Computed values

A Br atom (in Br4Ti; bonded to Ti, and to 3 Mo of the surface; one of 2 alike) of reacted TiBr4 (split into Br2Ti (on Mo) and 2 × Br (on Mo)) on clean (110) surface of molybdenum (coverage 0.89 per nm²) was studied in RPBE ΔSCF on r²SCAN+rVV10 geometries (remark: not checked against measurements; other products may be lower), where its ΔBE(Br 3d5/2) vs. Br bonded to Ti in TiBr4(g) (adsorbate-free surface work function Φ added) equals -1.59 eV.

Within RPBE ΔSCF on r²SCAN+rVV10 geometries, a Br atom (bonded to 4 Cu of the surface) of reacted HBr (split into Br (on Cu) and H (on Cu)) on clean (100) surface of copper (coverage 0.99 per nm²) (remark: not checked against measurements; other products may be lower) is found to have a ΔBE(Br 3d5/2) vs. Br bonded to H in HBr(g) (adsorbate-free surface work function Φ added) of -3.74 eV.

A Br atom (bonded to O and Zr of the surface) of reacted Br2 (split into Br (on Zr) and Br (on O and Zr)) on clean monoclinic ZrO2(-111) surface (coverage 0.75 per nm²) was studied in PBEsol ΔSCF on r²SCAN+rVV10 geometries (remark: not checked against measurements; other products may be lower; less sure, as electrons probably drifted into a level that the hole pulls down), where its chemical shift ΔE_b of the bromine 3d5/2 binding energy relative to bromine bonded to bromine in Br2 vapour equals -1.80 eV.

Within PBEsol ΔSCF on r²SCAN+rVV10 geometries, a Br atom (in Br3Ti; bonded to Ti; one of 2 alike) of the adsorbed product of the step O-H* + TiBr4 → O-TiBr3* + HBr on surface-hydroxylated anatase TiO2(001) (4.7 OH_t/nm²) (coverage 0.78 per nm²) (remark: not checked against measurements; the real surface's full reconstruction is left out; the product may have lower forms) is found to have a Br 3d5/2 core-electron binding energy shift (ΔCEBE) relative to Br bound to Ti in an isolated TiBr4 molecule of -2.05 eV.

A Br atom (bonded to Si of the surface; one of 2 alike) of reacted Br2 (split into 2 × Br (on Si)) on Si(111), with one H on each top Si atom (coverage 0.87 per nm²) was studied in HSE06 ΔSCF on r²SCAN+rVV10 geometries (remark: not checked against measurements; other products may be lower), where its chemical shift ΔE_b of the bromine 3d5/2 binding energy relative to bromine bonded to bromine in Br2 vapour equals -3.51 eV.

A Br atom (in Br3Si; bonded to Si, and to Ti of the surface; one of 2 alike) of reacted SiBr4 (split into Br3Si (on Ti) and Br (on Ti)) on bare TiN (100) substrate (coverage 0.86 per nm²) was studied in PBEsol ΔSCF on r²SCAN+rVV10 geometries (remark: not checked against measurements; other products may be lower), where its ΔBE(Br 3d5/2) vs. Br bonded to Si in SiBr4(g) (adsorbate-free surface work function Φ added) equals -3.82 eV.

A Br atom (bonded to In; accepting an H bond from O; one of 3 alike) of intact adsorbed InBr3 on α-cristobalite SiO2 (101) with silanol number α_OH = 4.9 nm⁻² (single silanols) (coverage 0.61 per nm²) was studied in r²SCAN ΔSCF on r²SCAN+rVV10 geometries (remark: not checked against measurements), where its Br 3d5/2 core-electron binding energy shift (ΔCEBE) relative to Br bound to In in an isolated InBr3 molecule equals -0.93 eV, its initial-state contribution to the Br 3d5/2 core-level shift relative to Br bonded to In in gas-phase InBr3 equals -0.39 eV and its final-state contribution to the Br 3d5/2 core-level shift relative to Br bonded to In in gas-phase InBr3 equals -0.54 eV.

A Br atom (bonded to In of the surface) of reacted HBr (split into Br (on In) and H (on As)) on bare In0.5Ga0.5As (110) substrate (coverage 0.69 per nm²) was studied in PBEsol ΔSCF on r²SCAN+rVV10 geometries (remark: not checked against measurements; the alloy is an ordered stand-in; other products may be lower), where its Br 3d5/2 core-electron binding energy shift (ΔCEBE) relative to Br bound to H in an isolated HBr molecule equals -4.46 eV.

A Br atom (in Br2Si; bonded to Si, and to Ir of the surface) of reacted SiBr4 (split into Br2Si (on Ir and O) and 2 × Br (on Ir)) on Ir(111)-(2×2) with 0.25 ML of O in fcc sites (coverage 0.98 per nm²) was studied in PBEsol ΔSCF on r²SCAN+rVV10 geometries (remark: not checked against measurements; other products may be lower), where its ΔBE(Br 3d5/2) vs. Br bonded to Si in SiBr4(g) (adsorbate-free surface work function Φ added) equals -1.80 eV.

A Br atom (bonded to Si of the surface) of reacted HBr (split into Br (on Si) and H (on N)) on clean β-Si3N4(10-10) surface (coverage 0.76 per nm²) was studied in PBEsol ΔSCF on r²SCAN+rVV10 geometries (remark: not checked against measurements; other products may be lower), where its Br 3d5/2 core-electron binding energy shift (ΔCEBE) relative to Br bound to H in an isolated HBr molecule equals -1.84 eV.

Within HSE06 ΔSCF on r²SCAN+rVV10 geometries, a Br atom (bonded to Al of the surface; accepting an H bond from O) of reacted HBr (split into Br (on Al) and H (on O)) on bare α-Al2O3(1-102) (coverage 0.82 per nm²) (remark: not checked against measurements; other products may be lower) is found to have a Br 3d5/2 core-electron binding energy shift (ΔCEBE) relative to Br bound to H in an isolated HBr molecule of -3.58 eV.

A Br atom (no bond to the surface; accepting 5 H bonds from N) of reacted HBr (split into Br (with no bond to the surface) and H (on N)) on GaN(10-10) with coadsorbed NH2 and H, one on each first-layer Ga and N atom, respectively (coverage 1.01 per nm²) was studied in r²SCAN ΔSCF on r²SCAN+rVV10 geometries (remark: not checked against measurements; other products may be lower), where its Br 3d5/2 core-electron binding energy shift (ΔCEBE) relative to Br bound to H in an isolated HBr molecule equals -5.54 eV, its initial-state contribution to the Br 3d5/2 core-level shift relative to Br bonded to H in gas-phase HBr equals -3.17 eV and its final-state contribution to the Br 3d5/2 core-level shift relative to Br bonded to H in gas-phase HBr equals -2.37 eV.